Computed values

amorphous Al59Ti29Hf12 oxide
functional: r2SCAN+rVV10
remark: a learned potential made the glass
mean Born charge (Al): 3.05 e
mean Born charge (Hf): 4.90 e
mean Born charge (O): -2.14 e
mean Born charge (Ti): 4.35 e